Calculations on peracetic-acid-mediated oxidation of the Ge-Ge bond of GeH(SiH3)2-GeH3 (cluster model for SiGe) in water (3 further explicit waters, etchant at 1 mol/L, one-step oxidation) with r2SCAN-D4/SMD//B3LYP-D4 (remark: this method missed its lab check) yield a Gibbs energy of the transition state relative to the separated reactants (2 Ge-O bonds form, Ge-Ge breaks, O-O breaks and H transfer, 25 °C) of 94.1 kJ/mol.

With r2SCAN, we obtain for In on Au's site next to a vacancy of Au in Au in Fm-3m (in the lowest form on its migration path) (remark: a rival form or path lies close; the same calculation in PBEsol missed its lab check) a lowest principal value of the elastic dipole (positive if it expands the crystal) of -4.5 eV, a middle principal value of the elastic dipole (positive if it expands the crystal) of -4.3 eV and a highest principal value of the elastic dipole (positive if it expands the crystal) of -4.0 eV.

Calculations on Ta on Hf's site next to interstitial H in monoclinic HfO2 in P21/c (net spin 1 μB at charge -1 and 2 μB at charge -2, in a metastable form at charge -1) with r2SCAN (remark: the pair isn't bound at some charges; the host also self-traps holes; such energies were too low in their lab check) yield a vertical emission energy if radiative (hole capture at charge -2) of 3.69 eV.

With r2SCAN+rVV10//rev-vdW-DF2, we obtain for the reaction MoCp2Cl2* → Mo(cyclo[CCHCHCHCH])CpCl2* + H* on Mo(110) precovered with 9.1 NH per nm² (1.75 nm² cell) (remark: the same calculation in rev-vdW-DF2 missed its lab check on clean surfaces' barriers; the layer has a lower arrangement that the search missed; the layer rearranges into a higher form than its reference, and a lower one may exist; the barrier may be too low, as DFT didn't follow the whole path; any barrier to entering the layer is left out) an energy of the transition state relative to the gas-phase reactant of -1.64 eV.

Calculations on the N-vacancy pair (N_i–V_Y) in Al3Y in P6_3/mmc (in a hole beside the vacant site) with PBEsol (remark: not checked against measurements) yield a formation energy relative to that of another arrangement of the same pair of -0.34 eV, a formation energy relative to that of N's most stable site (extreme Al-rich limit, where a native defect costs no energy) of 0.50 eV, a formation energy relative to that of N's most stable site (extreme Y-rich limit, where a native defect costs no energy) of 3.55 eV and a formation energy relative to that of N's most stable site (chemical potentials midway between their two extremes) of 2.03 eV.

Calculations on the band of the O-H stretch of weakly hydrogen-bonded OH bonded to Si (the lower in wavenumber of 2 such; 4 modes per cell) at the reacting site after the step O-SiMe3* + BCl3 → O-BCl2* + SiMe3Cl (earlier: SiMe3(NMe2) binds at O-H and loses NMe2 as HNMe2) on α-cristobalite SiO2(101) surface with 4.9 single silanol groups per nm² (1.6 nm² cell) with PBEsol (remark: not checked against measurements; the product may have lower forms) yield an infrared intensity (per cell, field normal to the surface) of 130 km/mol.

Calculations on a surface Cu atom (bonded to 9 Cu, and to Sn of the adsorbate; level with the adsorbate-free surface's top heavy atom; one of 3 alike) beside reacted SnH4 (split into H2Sn (on Cu) and 2 × H (on Cu)) on bare Cu(111) (coverage 1.14 per nm²) with RPBE ΔSCF on r2SCAN+rVV10 geometries (remark: its lab check passed, but had no case like this; other products may be lower) yield a core-level Cu 2p3/2 binding energy (from the Fermi level, calibrated to one measured line) of 932.83 eV and a core-level Cu 2p3/2 binding-energy shift (relative to the substrate's own line) of 0.02 eV.

Calculations on GaN (P63mc) with F on 2.78% of the N sites (1.2×10²¹ cm⁻³) (periodic array of neutral dopants, at the undoped r2SCAN lattice, site symmetry m, no spin-orbit coupling) with HSE06 on r2SCAN geometries (remark: not checked against measurements; another form is close in energy, and other methods may prefer it) yield a band velocity relative to the undoped band's (corrected for the array's band folding, conduction band, at the level that one electron per dopant would reach) of 0.61, a spectral weight kept by the unfolded band (conduction band, at the level that one electron per dopant would reach) of 54 %, a share of the band on F (conduction band, at the level that one electron per dopant would reach) of 2.5 % and a share of the band on the replaced atom before doping (conduction band, at the level that one electron per dopant would reach) of 1.8 %.

Calculations on an O atom (bonded to 2 In and 1 Ga; 2.72 Å from the defect) at an O vacancy holding one H (charge -1; as H on metal; the missing O was bonded to 2 In and 2 Ga; nearest metals In at 1.9 Å, Ga at 1.9 Å, Ga at 2.1 Å, In at 2.6 Å and Ga at 3.5 Å) in In-Ga-O in the amorphous phase (In:Ga at. ratio 2:1) with HSE06 on r2SCAN geometries (remark: such values missed their lab check; a learned potential made the glass; metals trap two of the electrons, and in HSE06 such forms are almost never as stable as charge +1) yield a quadrupole coupling C_Q of ¹⁷O of 5.74 MHz.

With r2SCAN, we obtain for Mg on Hf's site next to Ti on Hf's site in HfZrO4 in Pc (polar orthorhombic phase, Hf and Zr in alternate (001) planes, charge 0) (remark: such values missed their lab check) an initial-state O 1s binding-energy shift from the perfect crystal (one atom 3.0 Å from the defect's centre) of -0.44 eV, an initial-state O 1s binding-energy shift from the perfect crystal (one atom 3.1 Å from the defect's centre) of -0.39 eV, an initial-state O 1s binding-energy shift from the perfect crystal (one atom 3.2 Å from the defect's centre, the lower in value of 2 sorts there) of -0.11 eV, an initial-state O 1s binding-energy shift from the perfect crystal (one atom 3.2 Å from the defect's centre, the higher in value of 2 sorts there) of 2.50 eV, an initial-state O 1s binding-energy shift from the perfect crystal (one atom 3.6 Å from the defect's centre) of 0.52 eV and an initial-state O 1s binding-energy shift from the perfect crystal (one atom 3.8 Å from the defect's centre) of -0.33 eV.

Calculations on a Ga atom (bonded to 5 O; to 4 O without the defect; 2.87 Å from the defect) at interstitial H (charge -1; as a hydroxyl; nearest metals Ga at 2.5 Å, Zn at 2.5 Å, Zn at 2.6 Å, Ga at 2.7 Å and In at 2.9 Å) in amorphous InGaZnO_x (In/Ga/Zn molar ratio 1/3/2) with LAK on r2SCAN geometries (remark: such values missed their lab check; a learned potential made the glass; metals trap two of the electrons, and in HSE06 such forms are almost never as stable as charge +1; includes a lasting rearrangement of the glass) yield a quadrupole coupling C_Q of ⁷¹Ga of 11.5 MHz.

Calculations on an O atom (bonded to 1 Ga and 3 Zn; 3.61 Å from the defect) at an O vacancy (charge +2; the missing O was bonded to 1 In, 1 Ga and 1 Zn; nearest metals Zn at 1.8 Å, Ga at 2.0 Å, In at 2.6 Å, In at 3.3 Å and In at 3.4 Å) in amorphous InGaZnO_x (In/Ga/Zn molar ratio 3/1/2) with r2SCAN (remark: such values missed their lab check; a learned potential made the glass; the structure isn't a minimum in HSE06) yield a quadrupole coupling C_Q of ¹⁷O of -3.16 MHz and a field-gradient asymmetry η of 0.27.

With HSE06 + one-dimensional multiphonon theory, we obtain for an O monovacancy (VO) in wurtzite beryllia in P6_3mc (net spin 1 μB at charge +1 and 0 μB at charge 0) (remark: other routes probably dominate; such values missed their lab check badly, and real capture can be far faster) a direct multiphonon capture cross-section at 300 K (electron capture at charge +1) of 2.1e-24 cm², a direct multiphonon capture cross-section at 150 K (electron capture at charge +1) of 1.6e-24 cm², a direct multiphonon capture cross-section at 450 K (electron capture at charge +1) of 9.6e-24 cm², a direct multiphonon capture coefficient at 300 K (electron capture at charge +1) of 3.2e-17 cm³/s and an activation energy of the capture cross-section near 300 K (electron capture at charge +1) of 0.06 eV.

Calculations on In_P near the interface of pseudomorphic In0.5Ga0.5As on InP(001) (8.1 Å into the InP from interface 1, at a site bonded to 4 In) with HSE06 (remark: one site in one model; not converged with the cell's size; this method missed its lab check) yield an effective correlation energy U (charge +1) of 0.36 eV.

Calculations on a Zn atom (bonded to 4 O; 3.24 Å from the defect) at an O vacancy holding one H (charge +1; as H on metal; the missing O was bonded to 4 Zn; nearest metals Zn at 2.0 Å, Zn at 2.0 Å, Zn at 2.9 Å, Zn at 2.9 Å and Zn at 3.3 Å) in amorphous In-Ga-Zn oxide (In:Ga:Zn = 1:3:6) with r2SCAN (remark: not checked against measurements; a learned potential made the glass; without the cell's charged background, about 0.2 eV higher per unit of positive charge; with the core hole its sign may differ) yield an initial-state Zn 1s binding-energy shift (relative to its element's mean in the defect-free film) of 0.45 eV and an initial-state Zn 1s binding-energy shift (relative to the same atom without the defect) of 0.15 eV.

With rev-vdW-DF2, we obtain for the band of the bend of OH bonded to Hf and Si (the higher in wavenumber of 2 such; one mode per cell) at the reacting site after the step O-H* + Hf(NMe2)4 → O-Hf(NMe2)3* + HNMe2 on 4H-SiC(0001) passivated with one OH group per surface silicon (1.0 nm² cell) (remark: an idealized termination; the product may have lower forms) a harmonic wavenumber of 1147 cm-1.

Calculations on an O atom (bonded to 3 In; 2.80 Å from the defect) at interstitial H (charge -1; as H on metal; nearest metals In at 1.9 Å, In at 2.0 Å, Zn at 2.5 Å, Zn at 2.8 Å and In at 3.0 Å) in amorphous In-Zn oxide (In:Zn = 2:1) with LAK on r2SCAN geometries (remark: such values missed their lab check; a learned potential made the glass; usually not the lowest form at this charge) yield a quadrupole coupling C_Q of ¹⁷O of 3.83 MHz.

With LAK on r2SCAN geometries, we obtain for an O atom (bonded to 2 In and 2 Zn; 2.75 Å from the defect) at an O vacancy (charge 0; the missing O was bonded to 3 In and 2 Zn; nearest metals Zn at 1.6 Å, In at 1.9 Å, In at 2.4 Å, Zn at 2.4 Å and In at 2.7 Å) in amorphous In-Zn oxide (In:Zn = 1:2) (remark: such values missed their lab check; a learned potential made the glass; includes a lasting rearrangement of the glass) a quadrupole coupling C_Q of ¹⁷O of 1.55 MHz.

Calculations on W on Ni's site in Ni2Al3 in P-3m1 (rich limits set by the pure elements or spontaneous vacancies, ignoring other compounds) with RPBE on r2SCAN geometries (remark: not checked against measurements) yield a solution energy (Ni-rich, W from bulk W) of 3.51 eV and a solution energy (Al-rich, W from bulk W) of 2.02 eV.

With r2SCAN, we obtain for an O atom (bonded to 2 In and 2 Ga; 2.79 Å from the defect) at interstitial H (charge +1; as a hydroxyl; nearest metals Ga at 2.4 Å, In at 2.6 Å, Ga at 2.7 Å, Ga at 2.7 Å and In at 3.2 Å) in amorphous InGaZnO_x (In/Ga/Zn molar ratio 3/2/1) (remark: such values missed their lab check; a learned potential made the glass) a quadrupole coupling C_Q of ¹⁷O of 3.37 MHz and a field-gradient asymmetry η of 0.32.

Calculations on the In-H pair (In_Ga–H_i) in wurtzite gallium(III) nitride (in its lowest form at each charge) with DD-r2SCAN (remark: not checked against measurements) yield a relaxation volume (charge -1, Fermi level at the valence band top) of 11.1 Å³, a relaxation volume (charge -1, Fermi level at the conduction band bottom) of 5.0 Å³, a slope of the formation energy with tensile biaxial strain in the (001) plane (charge -1, Fermi level at the valence band top) of -160 meV/%, a slope of the formation energy with tensile strain under uniaxial stress along [100] (charge -1, Fermi level at the valence band top, minimum over orientations) of -57 meV/% and a slope of the formation energy with tensile strain under uniaxial stress along [100] (charge -1, Fermi level at the valence band top, maximum over orientations) of -47 meV/%.

Calculations on substitutional Nb on the In site (NbIn) in zinc-blende indium(III) phosphide (net spin 0 μB at charge +2 and 1 μB at charge +1) with HISS (remark: such values missed their lab check) yield an emission width at 0 K (electron capture at charge +2) of 0.17 eV.

Calculations on the reaction CoCl2* + PMe3(g) → CoCl2(PMe3)* at a top Co atom (originally bonded to 5 O) on clean CoO(100) slab (1.42 nm² cell) with HSE06-D3(BJ)//r2SCAN+rVV10 (remark: not checked against measurements; includes a rearrangement of the surface) yield a reaction energy of the ligand's uptake of -1.12 eV.

With HSE06 (relaxed in HSE06), we obtain for oxygen interstitial in melt-quenched amorphous InGaZnO4 (270 K/ps) (at a site where it rests at charge 0 as a peroxide ion, with O bonded to Ga at 1.84 Å, Zn at 2.01 Å, and O bonded to In at 2.13 Å, Fermi level at the conduction band minimum, against ½O2) (remark: a learned potential made the glass; not checked against measurements, and a related check on crystals missed; one site in one model) a formation energy (charge -2) of -1.23 eV.